r²SCAN+rVV10 predicts that Pca2_1 HfO2:(Gd,Si) with 12.5% Gd and 6.25% Si on the cation sublattice and 3.12% charge-compensating V_O on the O sublattice (relaxed lattice parameters and positions (zero stress), one Hf26Gd4Si2O62 SQS, no configurational averaging) (remark: the polar phase is strongly distorted) has a d_mean(Gd), bond length of 2.318 Å and a d_mean(Si), bond length of 1.660 Å.